DFT results

half-Heusler TiPdSn
functional: r2SCAN
V/N: 20 A^3/atom

PbMo4Re2Se2S6 (P-1, #2), element: Pb
functional: r2SCAN, harmonic
lowest zone-centre optical mode frequency calculated with r2SCAN (negative if imaginary): -16 cm^-1
r2SCAN maximum zone-center phonon frequency without the nonanalytic correction: 441 cm^-1
lowest cell-doubling phonon frequency (r2SCAN, negative if imaginary): -15 cm^-1
largest imaginary phonon frequency (r2SCAN, given as negative, 0 if none): -16 cm^-1
ω_max (r2SCAN): 444 cm^-1

CaRe4Si2 (Cmmm, #65)
functional: r2SCAN, with independent particles
thin-film extinction coefficient (k) at λ = 193 nm: 2.41
real part of the film's complex refractive index at 193 nm: 1.72
thickness for OD 3 at 193 nm: 44 nm

Hf3Si (Pm-3n, #223)
functional: r2SCAN
V/N: 19 A^3/atom

LiMoO2 (R-3m), temperature: 300
functional: Boltzmann equation in r2SCAN+U
mean relative phonon linewidth at 300 K (r2SCAN+U): 3.6 %
κC/(κP + κC) at T = 300 K (r2SCAN+U phonon BTE): 4.45 %

Tb3Al (Pm-3m, #221)
functional: PBEsol
V/N: 26 A^3/atom

CuIn5Te8 (I-4m2, #119), temperature: 600, bands: hse06, carriers: holes, doping: 19
functional: strained cells' levels (r2SCAN, without spin-orbit coupling)
deformation potential constant for holes: 1.7 eV

VReS4 (Pmma, #51), temperature: 300
functional: r2SCAN+rVV10
lattice thermal conductivity along the most conductive direction at 300 K (BTE, r2SCAN): 80.70 W/m-K
isotropic average of the lattice thermal conductivity tensor at 300 K without isotopic disorder (phonon Boltzmann equation, r2SCAN meta-GGA): 47.12 W/m-K
Γ_4ph/Γ_total of heat-carrying phonons at 300 K (r2SCAN, BTE): 2.3 %
Λ at κ_cum/κL = 0.5 (r2SCAN phonon BTE, 300 K): 162.4 nm
lattice thermal conductivity along the a axis at 300 K from the Boltzmann transport equation with r2SCAN: 3.07 W/m-K
lattice thermal conductivity along the b axis at 300 K (BTE, r2SCAN): 80.70 W/m-K